| Crystal | Space group | Theory | Result |
|---|---|---|---|
| AuS2O6F2 | P-1, No. 2 | HSE06 | sizes of the largest moments within atomic spheres (Au) 0.59 μB |
| AcAg3Sc4O12 | Im-3 | r²SCAN | field gradient Vzz (Ag) -8.38 ×10²¹ V/m²; field gradient's asymmetry (Ag) 0.83; field gradient Vzz (Sc) -0.55 ×10²¹ V/m²; field gradient's asymmetry (Sc) 0.00; quadrupole coupling size (Sc) 2.90 MHz; highest NQR line (Sc) 0.622 MHz |
| Ba3V2N4 | Imma | r²SCAN | energy of formation -1.1 eV/atom |
| SmRh | Pm-3m | r²SCAN | absorption of a small sphere in water (400 to 700 nm) 18 μm²/μm³; absorption of a small sphere in water (700 to 1350 nm) 6.5 μm²/μm³ |
| GaY2Se | Cmcm, No. 63 | r²SCAN | electrons per atom (filled shells, Y 4d) 2.0; band centre from the Fermi level (filled shells, Y 4d) -2.55 eV; electrons per atom (filled shells, Ga 4s) 1.1; band centre from the Fermi level (filled shells, Ga 4s) -6.22 eV; electrons per atom (filled shells, Ga 4p) 2.4; band centre from the Fermi level (filled shells, Ga 4p) -1.87 eV |
| OsSrLi3N3 | R-3, No. 148 | r²SCAN | computed least direct gap 0.32 eV; computed band gap with spin-orbit coupling 0.16 eV |
| AlZn2PtSr | Imm2, No. 44 | r²SCAN | nearest neighbours (Pt–Al) 2.49 Å; nearest neighbours (Pt–Zn) 2.57 Å; nearest neighbours (Sr–Zn) 3.28 Å |
| Cu4MnMg | F-43m, No. 216 | r²SCAN | energy of formation -0.1 eV/atom |